r2SCAN+rVV10 with HSE06 band edges gives Bi on Ga's site in Bi3GaS6 (space group Cmc21) (in the growth that favours it most) (remark: further charges may be stable) a ΔEf(q = +2) with the Fermi energy at the VBM of -0.05 eV, a ΔEf(q = +1) with the Fermi energy at the VBM of 0.54 eV and a ΔEf(q = 0) with the Fermi energy at the VBM of 1.19 eV. DFT-r2SCAN gives the tetragonal Ru2LaP2 (001) surface (space group I4/mmm) (outermost layer half a layer of La, subsurface P) a tensile surface stress τ averaged over in-plane directions of 0.4 N/m.